Simulation summary

## [Mn(C2H7NO)(H2O)4]2+ in water, octahedral, sextet, ligand bound by 1 alcohol OH and 1 amine N, protonated at coordinated alcohol O; ligand, in any protonation state: ethanolamine
ωB97M-V/SMD//B3LYP-D4 with no outer waters results
q_IAO(Mn): 1.46 e
intrinsic atomic orbital charge on the ethanolamine ligand: 0.20 e
mean q_IAO per H₂O ligand: 0.09 e
highest IAO charge on any H atom: 0.436 e
spin population ρ_s(Mn): 4.81

## [Mn(NH3)5(H2O)]2+ in water, octahedral, S = 5/2
ωB97M-V/SMD//B3LYP-D4 with no outer waters results
q_IAO(Mn): 1.41 e
mean charge on an ammine (NH3) ligand from intrinsic atomic orbital analysis: 0.10 e
net IAO charge on the coordinated water molecule: 0.06 e
highest IAO charge on any H atom: 0.425 e
spin population ρ_s(Mn): 4.80

## MnCl4²⁻ (aq), tetrahedral, sextet
ωB97M-V/SMD//B3LYP-D4 with no outer waters results
q_IAO(Mn): 1.25 e
mean IAO partial charge on the Cl ligands: -0.81 e
spin population ρ_s(Mn): 4.74

## [MnF(OH)(H2O)4] in aqueous solution, octahedral, S = 5/2
ωB97M-V/SMD//B3LYP-D4 with no outer waters results
q_IAO(Mn): 1.43 e
IAO charge on the F ligand: -0.85 e
mean q_IAO per H₂O ligand: 0.06 e
sum of IAO atomic charges over the OH ligand: -0.82 e
highest IAO charge on any H atom: 0.425 e
spin population ρ_s(Mn): 4.79

## [Mn(C3H2O4)(H2O)4] in aqueous solution, octahedral, sextet, ligand bound by 2 carboxyl O; ligand, in any protonation state: malonate
ωB97M-V/SMD//B3LYP-D4 with no outer waters results
q_IAO(Mn): 1.45 e
intrinsic atomic orbital charge on the malonate ligand: -1.75 e
mean q_IAO per H₂O ligand: 0.08 e
highest IAO charge on any H atom: 0.431 e
spin population ρ_s(Mn): 4.79

## [MnCl3(H2O)2]- in aqueous media, trigonal bipyramidal, sextet
ωB97M-V/SMD//B3LYP-D4 with no outer waters results
q_IAO(Mn): 1.31 e
mean IAO partial charge on the Cl ligands: -0.81 e
mean q_IAO per H₂O ligand: 0.05 e
highest IAO charge on any H atom: 0.421 e
spin population ρ_s(Mn): 4.76

## aqueous [Mn(H3SiO4)(H2O)5]⁺ ion, octahedral, sextet, ligand bound by 1 O, protonated at O ×3; ligand, in any protonation state: silicate
ωB97M-V/SMD//B3LYP-D4 with no outer waters results
q_IAO(Mn): 1.45 e
intrinsic atomic orbital (IAO) charge of the H3SiO4 ligand: -0.74 e
mean q_IAO per H₂O ligand: 0.06 e
highest IAO charge on any H atom: 0.431 e
spin population ρ_s(Mn): 4.79

## [Mn(HO2)3(H2O)3]- in aqueous media, distorted octahedral, sextet, ligand bound by 2 O and 1 OH, protonated at O ×2 and coordinated O; ligand, in any protonation state: peroxide
ωB97M-V/SMD//B3LYP-D4 with no outer waters results
q_IAO(Mn): 1.41 e
⟨q_IAO(HO2)⟩ per ligand: -0.78 e
mean q_IAO per H₂O ligand: -0.02 e
highest IAO charge on any H atom: 0.418 e
spin population ρ_s(Mn): 4.76